a-SiO2 with an OH site density of 4.1 sites/nm², reaction O-H* + HfCl4 → O-HfCl3* + HCl at a full inhibitor layer of 1,2,4-triazole (bound by triazole + OH* → C2H2N3* + H2O; 3.4 per nm²), 1.45 nm² supercell by rev-vdW-DF2//r2SCAN+rVV10 (remark: not checked against measurements; one patch of a glass that a learned potential made; the slab has a lower form) => transition-state energy (relative to the separated reactants) 1.05 eV, activation barrier (from the adsorbed state) 2.40 eV, shift of the transition-state energy by the inhibitor (inhibited less uninhibited surface, each at its best site) 1.52 eV, reaction energy (from the separated reactants to the adsorbed products) 0.65 eV, reaction energy (from the separated reactants to the separated products) 0.56 eV